Simulation summary

| crystal | space group | system | method | result | observed |
|---|---|---|---|---|---|
| CsCo2As2 | Amm2 | - | r²SCAN | D_calc 5.85 g/cc; formation energy with respect to competing phases 65 meV/atom; cohesive energy per atom 3.48 eV atom⁻¹; electronic density of states at the Fermi level N(E_F) 0.36 per eV per atom | - |
| Sr2LaGaV2O9 | P-3m1 | spin-unpolarized | r²SCAN | D_calc 6.09 g/cc; cohesive energy per atom 5.98 eV atom⁻¹; electronic density of states at the Fermi level N(E_F) 0.441 per eV per atom | - |
| BaSn2Sb2 | R-3m | - | r2SCAN+rVV10 | D_calc 6.05 g/cc; formation energy with respect to competing phases 2 meV/atom; cohesive energy per atom 3.49 eV atom⁻¹ | - |
| Bi3TaO7 | C222_1 | - | r2SCAN+rVV10 | D_calc 9.44 g/cc; formation energy with respect to competing phases 20 meV/atom; cohesive energy per atom 5.22 eV atom⁻¹ | Bi3TaO7 (phase not stated): density 9.327 g/cm³ (from XRD lattice parameters) |
| TaPtGa | Cmcm | - | r²SCAN | D_calc 15.80 g/cc; formation energy with respect to competing phases 200 meV/atom; cohesive energy per atom 5.98 eV atom⁻¹; electronic density of states at the Fermi level N(E_F) 0.45 per eV per atom | - |
| Os2TiAl | P4/mmm | - | r²SCAN | D_calc 13.43 g/cc; formation energy with respect to competing phases 9 meV/atom; cohesive energy per atom 6.78 eV atom⁻¹; electronic density of states at the Fermi level N(E_F) 0.57 per eV per atom | - |
| K2YO2 | P-3m1 | - | r²SCAN | D_calc 3.01 g/cc; formation energy with respect to competing phases 118 meV/atom; cohesive energy per atom 4.59 eV atom⁻¹; electronic density of states at the Fermi level N(E_F) 0.12 per eV per atom | - |
| CsKrF3 | Cmmm | - | r²SCAN | D_calc 4.08 g/cc; formation energy with respect to competing phases 115 meV/atom; cohesive energy per atom 1.82 eV atom⁻¹ | - |